Simulation summary

At the r2SCAN+rVV10 level, CaSn3Se4 (space group Cmmm) shows an imaginary part of the dielectric constant due to interband transitions at 3 eV of 18 and an imaginary part of the dielectric constant due to interband transitions at 5 eV of 8.7. At the r²SCAN level, BaPdGaGe2 (space group I-4m2) shows an imaginary part of the dielectric constant due to interband transitions at 3 eV of 11 and an imaginary part of the dielectric constant due to interband transitions at 5 eV of 7.9. At the r²SCAN level, Nb2VB6 (space group P6/mmm) shows an imaginary part of the dielectric constant due to interband transitions at 0.5 eV of 119, an imaginary part of the dielectric constant due to interband transitions at 0.75 eV of 68, an imaginary part of the dielectric constant due to interband transitions at 1 eV of 47, an imaginary part of the dielectric constant due to interband transitions at 1.25 eV of 31, an imaginary part of the dielectric constant due to interband transitions at 1.5 eV of 23 and an imaginary part of the dielectric constant due to interband transitions at 2 eV of 17. According to r2SCAN+rVV10, Te (space group Pnnm) has an imaginary part of the dielectric constant due to interband transitions at 0.5 eV of 23, an imaginary part of the dielectric constant due to interband transitions at 0.75 eV of 5.5, an imaginary part of the dielectric constant due to interband transitions at 1 eV of 3.6, an imaginary part of the dielectric constant due to interband transitions at 1.25 eV of 3.3, an imaginary part of the dielectric constant due to interband transitions at 1.5 eV of 3.8 and an imaginary part of the dielectric constant due to interband transitions at 2 eV of 13. At the r²SCAN level, LaNi9Si2 (space group I41/amd) shows an imaginary part of the dielectric constant due to interband transitions at 0.5 eV of 82, an imaginary part of the dielectric constant due to interband transitions at 0.75 eV of 73, an imaginary part of the dielectric constant due to interband transitions at 1 eV of 59, an imaginary part of the dielectric constant due to interband transitions at 1.25 eV of 46, an imaginary part of the dielectric constant due to interband transitions at 1.5 eV of 38 and an imaginary part of the dielectric constant due to interband transitions at 2 eV of 23. At the r²SCAN level, SmPdGa (space group Pnma) shows an imaginary part of the dielectric constant due to interband transitions at 0.5 eV of 85, an imaginary part of the dielectric constant due to interband transitions at 0.75 eV of 62, an imaginary part of the dielectric constant due to interband transitions at 1 eV of 45, an imaginary part of the dielectric constant due to interband transitions at 1.25 eV of 33, an imaginary part of the dielectric constant due to interband transitions at 1.5 eV of 20 and an imaginary part of the dielectric constant due to interband transitions at 2 eV of 14. At the r²SCAN level, Ti5Nb2Mo2 (space group C2/m) shows an imaginary part of the dielectric constant due to interband transitions at 3 eV of 19 and an imaginary part of the dielectric constant due to interband transitions at 5 eV of 12. According to r²SCAN, Mg3AgGa12 (space group P4/mmm) has an imaginary part of the dielectric constant due to interband transitions at 0.5 eV of 139, an imaginary part of the dielectric constant due to interband transitions at 0.75 eV of 144, an imaginary part of the dielectric constant due to interband transitions at 1 eV of 119, an imaginary part of the dielectric constant due to interband transitions at 1.25 eV of 66, an imaginary part of the dielectric constant due to interband transitions at 1.5 eV of 37 and an imaginary part of the dielectric constant due to interband transitions at 2 eV of 17.